First-principles data

Task: estimate the HSE06 on r²SCAN+rVV10 geometries result for a free-standing (010) film of 6 cation layers cut from polar orthorhombic (Pca21) ZrO2 (polar axis c, with 2 H2O taken up on each face per 27 Å² cell) (remark: not checked against measurements; sensitive to the arrangement of H; the k-mesh can miss a band edge).
Answer: ionisation energy I (mean of top and bottom faces) 8.05 eV, E_ea averaged over the two sides 2.42 eV and calculated band gap (counting any surface states) 5.6 eV